Calculated properties

Y4BiSe2 in Cmcm
functional: r²SCAN+rVV10
reflectance dip wavelength: 450 nm
reflectance at the dip: 29 %